Crystal, System, Method, Mean in-plane Born effective charge of N (plane normal to c) [e], Average Born effective charge of N along the c axis [e]
"Al₀.₆₇Sc₀.₃₃N (wurtzite), Y content 4.17% of cation sites", "stress-free, one quasi-random Al30Sc16Y2N48 cell", r2SCAN+rVV10, -2.79, -2.95
wurtzite Al0.75Sc0.25N with La on 8.33% of the cation sites, "(0001) film at -2% biaxial strain, one quasi-random Al32Sc12La4N48 cell", r2SCAN+rVV10, -2.85, -2.96
wurtzite AlN co-doped with Ga (12.5% of cation sites) and Gd (12.5% of cation sites), "stress-free, one quasi-random Al36Ga6Gd6N48 cell", r2SCAN+rVV10, -2.67, -2.80
wurtzite AlN co-doped with Mg (8.33% of cation sites) and Hf (8.33% of cation sites), "stress-free, one quasi-random Al40Mg4Hf4N48 cell", r2SCAN+rVV10, -2.58, -2.78